Calculated properties

With harmonic transition-state theory on RPBE//rev-vdW-DF2, we obtain for the reaction Hf(N(CH3)2)2(NH3)* → Hf(N(CH3)2)2(NH2)* + H* on Hf/N-terminated HfN(100) (remark: the program warned about an electronic state; the barrier may be too low, as DFT didn't follow the whole path) a log10 of the forward rate constant in s⁻¹ (200 °C) of 7.4, a log10 of the forward rate constant in s⁻¹ (300 °C) of 8.2, a log10 of the forward rate constant in s⁻¹ (400 °C) of 8.7 and a log10 of the backward rate constant in s⁻¹ (300 °C, per site at unit coverages) of 2.1.
With harmonic transition-state theory on rev-vdW-DF2, we obtain for the elementary step CCCHCHCC* + * → CCHCHCC* + C* on Mo(110) (remark: this method missed its lab check on barriers) a log10 of the forward rate constant in s⁻¹ (200 °C) of 1.7, a log10 of the forward rate constant in s⁻¹ (300 °C) of 3.7, a log10 of the forward rate constant in s⁻¹ (400 °C) of 5.1 and a log10 of the backward rate constant in s⁻¹ (300 °C, per site at unit coverages) of 2.4.
Calculations on SiCl2I2* → SiClI2* + Cl* on the Si/Ti-terminated C54-TiSi2(131) surface (lattice parameters a < b < c) with harmonic transition-state theory on RPBE//rev-vdW-DF2 (remark: an adsorbate has partly split; it probably has a faster way to split) yield a log10 of the forward rate constant in s⁻¹ (200 °C) of 12.5, a log10 of the forward rate constant in s⁻¹ (300 °C) of 12.6 and a log10 of the forward rate constant in s⁻¹ (400 °C) of 12.6.
Calculations on c-[C(C(CH3)2)CHCHC(CH2)CHCH]* + O* → c-[C(C(CH2)(CH3))CHCHC(CH2)CHCH]* + OH* on Ru(0001) with harmonic transition-state theory on RPBE//rev-vdW-DF2 (remark: the barrier may be too low, as DFT didn't follow the whole path) yield a log10 of the forward rate constant in s⁻¹ (200 °C, per site at unit coverages) of 1.5, a log10 of the forward rate constant in s⁻¹ (300 °C, per site at unit coverages) of 3.6, a log10 of the forward rate constant in s⁻¹ (400 °C, per site at unit coverages) of 5.0 and a log10 of the backward rate constant in s⁻¹ (300 °C, per site at unit coverages) of 6.0.
With harmonic transition-state theory on rev-vdW-DF2, we obtain for the MoO(NH)Cl2(a) + H(a) → MoO(NH)Cl(a) + HCl(a) step on a β-Mo2N(001) slab with both Mo and N in the terminating layer (remark: this method missed its lab check on barriers; the program warned about an electronic state; only an estimate, as no saddle converged) a log10 of the forward rate constant in s⁻¹ (200 °C, per site at unit coverages) of -12.3, a log10 of the forward rate constant in s⁻¹ (300 °C, per site at unit coverages) of -7.7, a log10 of the forward rate constant in s⁻¹ (400 °C, per site at unit coverages) of -4.4 and a log10 of the backward rate constant in s⁻¹ (300 °C, per site at unit coverages) of 11.2.
Calculations on *CH3NCH2 → *CH3NCH + *H on TaSi2(10-12) (Si-terminated) with harmonic transition-state theory on rev-vdW-DF2 (remark: this method missed its lab check on barriers) yield a log10 of the forward rate constant in s⁻¹ (200 °C) of 6.0, a log10 of the forward rate constant in s⁻¹ (300 °C) of 7.2, a log10 of the forward rate constant in s⁻¹ (400 °C) of 8.1, a log10 of the backward rate constant in s⁻¹ (300 °C, per site at unit coverages) of 6.5 and a log10 of the reaction probability per collision from the gas (300 °C) of 0.0.
Calculations on bond cleavage in Ta(NH)F4* yielding Ta(NH)F3* + F* on ε-TaN(10-11) terminated by N atoms with harmonic transition-state theory on optB88-vdW//rev-vdW-DF2 (remark: the same calculation in rev-vdW-DF2 missed its lab check on barriers; the barrier may be too low, as DFT didn't follow the whole path) yield a log10 of the forward rate constant in s⁻¹ (200 °C) of 11.2, a log10 of the forward rate constant in s⁻¹ (300 °C) of 11.5, a log10 of the forward rate constant in s⁻¹ (400 °C) of 11.7 and a log10 of the backward rate constant in s⁻¹ (300 °C, per site at unit coverages) of 0.1.
Calculations on the surface reaction SiHF2* → SiF2* + H* on the Si-terminated PtSi(011) surface (axes b < a < c) with harmonic transition-state theory on r2SCAN+rVV10//rev-vdW-DF2 (remark: the same calculation in rev-vdW-DF2 missed its lab check on barriers) yield a log10 of the forward rate constant in s⁻¹ (200 °C) of 7.3, a log10 of the forward rate constant in s⁻¹ (300 °C) of 8.1, a log10 of the forward rate constant in s⁻¹ (400 °C) of 8.7 and a log10 of the backward rate constant in s⁻¹ (300 °C, per site at unit coverages) of 5.2.